Task: estimate the HSE06 result for the Cl–F complex (Cl_{O}–F_{i}) in baddeleyite (ZrO2) (charge -1, spin 1/2, on the O site with 3 Zr at a mean 2.09 Å, about C1 symmetry, nucleus: Zr with 7 O at 2.04 to 2.35 Å and 1 Cl at 3.26 Å, 4.01 Å from the atom with the most spin) (remark: hardly checked against measurements for such a metal; much of the isotropic part may be the PAW potential's error; the isotropic part is numerically unsure by about 3 MHz; the orbital term is left out, and may be large; the isotropic part lacks core polarization).
Answer: ⁹¹Zr isotropic hyperfine coupling constant 3.15 MHz